Calculated properties

A sheet of Hf2ZrSe6 was studied in PBE0@PBE, where its calculated smallest direct gap equals 2.947 eV. Within HSE06, LaGaSc2O6 [R3] is found to have a calculated smallest direct gap of 6.210 eV. Within GFN1-xTB (tight binding), ordered Ge0.625Si0.375 [R3m] (+1.5% isotropic strain within the (0001) plane) is found to have a calculated smallest direct gap of 0.292 eV. Within RPBE, Zr2GeSiO8 [I-4] (-1% biaxial strain in the (001) plane) is found to have a calculated smallest direct gap of 4.500 eV. Within B3LYP, GaAlSb2 [P3m1] is found to have a calculated smallest direct gap of 1.221 eV. Within GGA-PBEsol, Sn3Ge4Se4Te3 [R3m] (+2.4% isotropic strain within the (0001) plane) is found to have a calculated smallest direct gap of 0.170 eV. InBr3 [R-3c] was studied in HSE06@PBE, where its calculated smallest direct gap equals 2.010 eV. Within GW (G₀W₀@PBEsol), ordered GaTe0.25Se0.5S0.25 [P3m1] is found to have a calculated smallest direct gap of 1.230 eV. Within HSEsol, Zn3SeTe2 [P3m1] is found to have a calculated smallest direct gap of 1.454 eV. ordered Cs2Na0.5Li0.5SbCl6 [I4/mmm] ([001] axis strained by -3%, remaining dimensions unchanged) was studied in HSE06@PBE, where its calculated smallest direct gap equals 1.813 eV. NaLaSn2O6 [I-42m] was studied in HSE06@PBE, where its calculated smallest direct gap equals 3.693 eV. InGaAlAs3 [Cm] (uniaxial [001] strain of -0.5%) was studied in HSE06@PBE, where its calculated smallest direct gap equals 1.308 eV. Within GW (G₀W₀@PBE), Ga2AlAs3 [I-4m2] is found to have a calculated smallest direct gap of 1.712 eV. ordered MgS0.5Se0.5 [P-4m2] (+1% isotropic strain within the (001) plane) was studied in HSE06, where its calculated smallest direct gap equals 3.844 eV. A 2D sheet of ordered MoS1.5Se0.5 (in-plane εxx = εyy = -0.5%) was studied in LDA, where its calculated smallest direct gap equals 1.735 eV. ordered CsBr0.5I0.5 [P4/mmm] was studied in GGA-PBE, where its calculated smallest direct gap equals 3.731 eV.